DFT results

amorphous Ta81Ti13Pb6 oxide / r2SCAN+rVV10 (remark: a learned potential made the glass) / density: 7.076 g/cm³ / Young's modulus: 87.7 GPa / mean coordination of the cations: 5.58 / mean bond length: 1.995 Å / formation energy: -2.99 eV/atom
amorphous Al55Y26Sr19 oxide / r2SCAN+rVV10 (remark: a learned potential made the glass) / density: 3.942 g/cm³ / Young's modulus: 102 GPa / mean coordination of the cations: 5.23 / mean bond length: 2.143 Å / formation energy: -3.41 eV/atom